Calculated properties

DFT (PBEsol) predicts that Ni3Cu3Li2 (space group No. 69) has a calculated band gap of 0.00 eV.
hybrid DFT (HSE06) gives Ca2SiTe4 (space group No. 121) a calculated band gap of 2.18 eV.
mBEEF gives In2Al2P3As (space group P-4m2) (+3% uniaxial strain along [110]) a calculated band gap of 1.57 eV.
DFT-LDA predicts that La2PdCuGe2 (space group P-6m2) (+2.4% uniaxial strain along [1-100], other dimensions held) has a calculated band gap of 0.00 eV.
WC predicts that GaBN2 (space group No. 115) has a calculated band gap of 3.08 eV.
DFT (PBEsol) gives Sn2Si3C3 (space group No. 6) (at the lattice parameters of Ge2Si3C3) a calculated band gap of 0.00 eV.
hybrid DFT (HSE06) predicts that ZnPbAs2 (space group I-42d) (at 2 GPa) has a calculated band gap of 0.00 eV.
hybrid DFT (HSE06) gives Ag2HgSiTeSe3 (space group Pmn21) a calculated band gap of 0.79 eV.